Task: estimate the DFT-r2SCAN result for an interstitial N2 molecule in amorphous InGaZnO4 (cooled at 270 K/ps) (charge 0, as an N2 molecule, with N bonded to In at 2.53 Å, and N bonded to no metal) (remark: a learned potential made the glass).
Answer: d(N–N) 1.093 Å, highest harmonic LVM wavenumber of the defect in a rigid host 2401 cm-1 and avg. Bader charge per atom of that N -0.03 e